Computed values

Compound & Case & Functional & Remark & Result \\
\hline
an antiparallel bilayer of PtSe2 in AbC CbA stacking & under a vertical pressure of 4 GPa, sites lettered from the bottom, anions in capitals & HSE06-D3(BJ) on r²SCAN+rVV10 geometries & not checked against measurements; sensitive to the layer spacing, which this method didn't relax & energy (enthalpy) with respect to AbC AcB stacking 470.37 meV per unit cell \\
an antiparallel bilayer of ZrSe2 midway between AbC AcB and AbC BaC stacking & under a vertical pressure of 8 GPa, sites lettered from the bottom, anions in capitals & r²SCAN+rVV10 & not checked against measurements & energy (enthalpy) with respect to AbC AcB stacking 60.40 meV per unit cell; vertical separation between the closest atomic planes of neighboring layers 2.668 Å \\
antiparallel bilayer of SnS2 with its upper layer shifted 1/6 of the cell's long diagonal from AbC CbA stacking & under a vertical pressure of 8 GPa, sites lettered from the bottom, anions in capitals, AbC AcB is at 1/3 & r²SCAN+rVV10 & not checked against measurements & energy (enthalpy) with respect to AbC AcB stacking 269.04 meV per unit cell; vertical separation between the closest atomic planes of neighboring layers 2.775 Å; change in electrostatic potential from the bottom vacuum to the top vacuum 28.4 mV \\
stack of two oppositely oriented PtS$_2$ monolayers halfway between the AbC AcB and AbC BaC arrangements & under a vertical pressure of 4 GPa, sites lettered from the bottom, anions in capitals & rev-vdW-DF2 & not checked against measurements; sensitive to the choice of valence shells & energy (enthalpy) with respect to AbC AcB stacking 57.53 meV per unit cell; vertical separation between the closest atomic planes of neighboring layers 2.550 Å \\